Computed values

Calculations on an ordered monolayer of the thiol C18H38S (R-SH → RS* + ½ H2, R = octadecyl) on pristine Ta(110) with rev-vdW-DF2 (remark: not checked against measurements; a small difference, which magnifies errors) yield a grafting energy per additional molecule between grafting densities of 3.72 and 4.35 nm⁻² (negative = favourable) of -3.7 eV and a grafting energy per additional molecule between grafting densities of 4.35 and 5.21 nm⁻² (negative = favourable) of -3.2 eV.
Calculations on an ordered monolayer of the carboxylic acid C12H24O3 (R-COOH → RCOO* + ½ H2, R = 11-hydroxyundecyl) on pristine Co(0001) with optB88-vdW on rev-vdW-DF2 geometries (remark: not checked against measurements; a small difference, which magnifies errors) yield a grafting energy per additional molecule between grafting densities of 3.81 and 4.76 nm⁻² (negative = favourable) of -2.9 eV and a grafting energy per additional molecule between grafting densities of 4.76 and 5.44 nm⁻² (negative = favourable) of -3.0 eV.
With rev-vdW-DF2, we obtain for an ordered monolayer of the phosphonic acid C10H6F17O3P (R-PO(OH)2 → RPO3H* + ½ H2, R = 1H,1H,2H,2H-perfluorodecyl) on bare RuAl(110) (remark: not checked against measurements; r2SCAN+rVV10's magnetism here may be an artefact; a small difference, which magnifies errors) a grafting energy per additional molecule between grafting densities of 2.28 and 2.66 nm⁻² (negative = favourable) of -2.4 eV and a grafting energy per additional molecule between grafting densities of 2.66 and 3.19 nm⁻² (negative = favourable) of -3.4 eV.
With r2SCAN+rVV10 on rev-vdW-DF2 geometries, we obtain for an ordered monolayer of the amine C4H11N (R-NH2 → RNH2*, R = butyl) on clean rutile TiO2(110) slab (remark: not checked against measurements; sensitive to the slab's thickness; a small difference, which magnifies errors; at one density or more, not every molecule is bonded to the surface) a grafting energy per additional molecule between grafting densities of 3.49 and 5.23 nm⁻² (negative = favourable) of -0.6 eV.